Computed values

Task: estimate the r2SCAN meta-GGA result for PtIrEu in Imma.
Answer: volumetric mass density 15.86 g cm⁻³, signed distance to the hull of all other phases (positive above) 11 meV per atom, cohesive energy Ec 5.81 eV/atom and electronic DOS g(EF) 1.04 per eV per atom

Q: What does r2SCAN meta-GGA give for CoHfGe in Pnma (treated as non-magnetic)?
A: The volumetric mass density is 11.49 g cm⁻³, the cohesive energy Ec is 5.60 eV/atom and the electronic DOS g(EF) is 0.69 per eV per atom.

Q: What does r²SCAN+rVV10 give for Fe2Cu2Sr4O9 in P4/mmm?
A: The volumetric mass density is 5.52 g cm⁻³ and the cohesive energy Ec is 5.22 eV/atom.

Q: What does r2SCAN meta-GGA give for Co11Mn4Ge5 in R-3m?
A: The volumetric mass density is 8.87 g cm⁻³, the signed distance to the hull of all other phases (positive above) is 3 meV per atom, the cohesive energy Ec is 4.44 eV/atom and the electronic DOS g(EF) is 0.37 per eV per atom.

Task: estimate the r2SCAN meta-GGA result for ZnTi3N in Pm-3m.
Answer: volumetric mass density 5.43 g cm⁻³, signed distance to the hull of all other phases (positive above) 23 meV per atom, cohesive energy Ec 5.04 eV/atom and electronic DOS g(EF) 0.61 per eV per atom

Task: estimate the r2SCAN meta-GGA result for TlLi2 in Cmcm.
Answer: volumetric mass density 6.38 g cm⁻³, signed distance to the hull of all other phases (positive above) -8 meV per atom, cohesive energy Ec 2.02 eV/atom and electronic DOS g(EF) 0.27 per eV per atom

Q: What does r2SCAN meta-GGA give for NiBa2Rb4Cs3 in C2/m?
A: The volumetric mass density is 2.09 g cm⁻³, the signed distance to the hull of all other phases (positive above) is 44 meV per atom, the cohesive energy Ec is 1.33 eV/atom and the electronic DOS g(EF) is 0.82 per eV per atom.

Q: What does r2SCAN meta-GGA give for Bi3Cd4Li in R-3m?
A: The volumetric mass density is 7.71 g cm⁻³, the signed distance to the hull of all other phases (positive above) is 43 meV per atom, the cohesive energy Ec is 1.67 eV/atom and the electronic DOS g(EF) is 0.14 per eV per atom.

Q: What does r2SCAN meta-GGA give for PtV2C in P63/mmc?
A: The volumetric mass density is 10.96 g cm⁻³, the cohesive energy Ec is 6.30 eV/atom and the electronic DOS g(EF) is 0.56 per eV per atom.

Q: What does r2SCAN meta-GGA give for RuLiSi in P4/nmm?
A: The volumetric mass density is 4.44 g cm⁻³, the cohesive energy Ec is 4.58 eV/atom and the electronic DOS g(EF) is 0.39 per eV per atom.

Task: estimate the DFT (PBE) result for Sn3Ir3Si4 in Im-3m.
Answer: volumetric mass density 9.84 g cm⁻³, cohesive energy Ec 5.31 eV/atom and electronic DOS g(EF) 0.26 per eV per atom

Q: What does r²SCAN+rVV10 give for GaCdRh4Ba2 in P-3m1?
A: The volumetric mass density is 7.40 g cm⁻³, the signed distance to the hull of all other phases (positive above) is 90 meV per atom, the cohesive energy Ec is 4.32 eV/atom and the electronic DOS g(EF) is 0.57 per eV per atom.